Computed values

HSE06 ΔSCF on r2SCAN+rVV10 geometries gives a Sn atom (bonded to 4 Cl, and to 2 O of the surface) of intact adsorbed SnCl4 on amorphous HfO₂ with a surface OH density of 6.7 nm⁻² (at a coverage of 0.84/nm²) (remark: its lab check passed, but had no case like this; one small patch, and a learned potential made the glass; its calibration, in a metal, may not carry over) a Sn 3d5/2 BE (vs. E_vac of the adsorbate-free surface, one-point calibration to experiment) of 492.09 eV.
GGA-PBEsol predicts that the band of the C-C stretch of CH3 bonded to C (mixed with the N-C stretch of CH3 bonded to N; the higher in wavenumber of 2 such; 2 modes per cell) at the reacting site before the step O-H* + (O)2Hf(NEtMe)2* → (O)3Hf(NEtMe)* + HNEtMe (earlier: Hf(NEtMe)4 binds at O-H and loses NEtMe as HNEtMe, then the grafted group loses NEtMe as HNEtMe to another O-H) on amorphous SiO₂ surface with 4.1 OH groups per nm² (1.5 nm² surface cell) (remark: one small patch, and a learned potential made the glass) has a mean bond distance of the stretching bonds of 1.517 angstrom.